DFT results

Formula & Symmetry & System & Method & Acceptor level (0/1−) above E_v [eV] & Acceptor level (0/1−) below E_c [eV] \\
\hline
tetragonal BeZnSn2As4 & I-4, No. 82 & C_{As} defect & DD-RSH-CAM & 0.03 & 1.19 \\